Computed values

[PBEsol] CsNa2P (Fm-3m) (remark: doubtful): mean electronic relative permittivity = 8.462, long-wavelength refractive index (mean over directions) = 2.909
[PBEsol] alpha′-Ag3In (Pm-3m) (remark: without LO-TO splitting): highest zone-center phonon frequency = 157 cm⁻¹
[PBEsol] monoclinic MgHgSi2As4 (C2): volume = 23.6 Å³ per atom
[HSE06] tetragonal La4Cu4O4SSe3 (P4mm), uniaxial strain ε = +1.6% along [110]: calculated smallest direct gap = 2.704 eV, hole mass (harmonic mean over directions) = 0.636 m_e
[PBE0] orthorhombic BeSe2 (Pnnm), at 2 GPa: volume = 17.1 Å³ per atom
[r2SCAN] trigonal Zr2PdAuGa2 (P-3m1), P-3m1-ordered, unlike-pair fraction 38% (remark: doubtful: it includes the strain energy of another functional's geometry): energy relative to the P-3m1 order with 25% unlike pairs = -5.657 meV/atom
[r2SCAN] Li2GaMnSe4 (P2/m), spins alternating (100) planes: net magnetic moment = 0.00 μB per atom
[SevenNet-l3i5 (machine-learned potential)] trigonal Fe7Ni2 (P-3m1): elastic constant C44 = 45.42 GPa, Poisson's ratio (Hill average) = 0.262, longitudinal speed of sound in a polycrystal = 4.476 km/s, transverse speed of sound in a polycrystal = 2.543 km/s, elastic Debye temperature = 372.4 K
[r2SCAN] orthorhombic Y2Cu2Cd (Immm): density of states within about 0.2 eV of the Fermi level = 0.675 states/eV per atom
[MACE-MPA-0 (machine-learned potential)] tetragonal MoNi2Cu (I4/mmm): volume = 12.3 Å³ per atom
[WC] cubic Mn2RuSn (F-43m), up-up-down-down spin configuration: net magnetic moment = 0.00 μB per atom
[LDA] cubic CH4 (I-43m), at 1 GPa (remark: doubtful: the pseudopotential, basis or grid may have caused an error): volume = 6.9 Å³ per atom